First-principles data

Crystal; Space group; Functional; Result
AlTiSe3; R3m; r2SCAN+rVV10; "density 4.56 g/cm³; energy above competing phases 55 meV/atom; cohesive energy 4.48 eV/atom; states at Fermi level 0.24 per eV per atom"
In9B; P-1; r2SCAN; formation energy 0.04 eV/atom